Q: What does r2SCAN give for LaTiIr2Zn (I-4m2)?
A: The energy of formation is -0.73 eV per atom.

Q: What does r2SCAN give for Ta4Rh5In (P4/mmm)?
A: The energy of formation is -0.51 eV per atom.

Task: estimate the r2SCAN+rVV10 result for RhCuAg2Cl6 (P1).
Answer: energy of formation -0.76 eV per atom

Q: What does r2SCAN give for Sc3CSb (Pm-3m)?
A: The energy of formation is -0.90 eV per atom.